DFT results

We ran PET-OMat-S (machine-learned potential) on PbSn$_{4}$Te$_{5}$ in I4/m, no. 87 and found that its volume is 33.4 Å³/atom.

When ordered Sc$_{0.5}$In$_{0.5}$N in P3m1, no. 156 is calculated with r2SCAN, the formation energy is -1.04 eV/atom.